Formula; Space group; Case; Functional; Remark; Result
Li2ZrN2; P-3m1; -; r2SCAN; -; volume 10 Å3/atom
WC/HfO2/SiO2 stack (t_HfO2 = 2 nm, t_SiO2 = 0.4 nm) with 1 cap-plane Sc and 3 oxygen-plane N atoms; -; -; PBEsol rigid separation; -; W_sep 7.66 J/m²
PtGeAs; Pbca; -; r²SCAN+rVV10; -; "ρ 10.66 g/cm3; E_compound − E_competing phases -5 meV/atom; cohesive energy of the solid 4.89 eV atom⁻¹"
NaLuS2; R-3m; -; HSE06; -; calculated band gap 3.3 eV
ThRu2Si2(001) surface; I4/mmm; alternate slab termination; PBE; -; work function 2.5 eV
SnO doped to 10^19.6 cm⁻³ with lithium and grown at 700 °C in 10^0 bar of hydrogen with the anion chemical potential a fraction 1 of the way from the anion-poor to the anion-rich limit; -; -; r²SCAN; "hydrogen from H2 or its compound with the anion, whichever gives it the lower chemical potential; in holes, at the solubility limit"; common logarithm of the doping limit per cubic centimetre 20.23
SmAuSb2(112) surface; P4/nmm; -; RPBE; -; "RPBE activation energy for NH3* dissociation 1.53 eV; Ea(NH3(g) dissociative adsorption, RPBE) 0.75 eV; E_ads(dissociated NH3, adjacent fragments, RPBE) 0.25 eV; RPBE energy of the NH3 dissociation transition state relative to the gas-phase molecule and clean surface 0.75 eV; RPBE molecular adsorption energy of NH3 -0.78 eV"
ZnGa2I4; P2_1; -; r²SCAN+rVV10; -; CBM effective mass 0.49 m₀
AuIn(010) surface; Cmcm; -; r²SCAN+rVV10; -; work function 4.1 eV
CuTcO4; Cmcm; -; r²SCAN+rVV10; -; "ρ 4.95 g/cm3; cohesive energy of the solid 5.00 eV atom⁻¹"
Ag2ZrCl6; R-3; -; HSE06; -; calculated band gap 3.9 eV
TaReO6; R3; -; r²SCAN+rVV10; -; volume 13 Å3/atom